DFT results

Crystal  Symmetry  Method  Cell volume per atom [Å^3/atom]
Mg1 O2 Sr1  P3_121  MACE-MPA-0 (machine-learned potential)  15.7
Al2 In1 Mg9  P4/mmm  SevenNet-0 (machine-learned potential)  21.6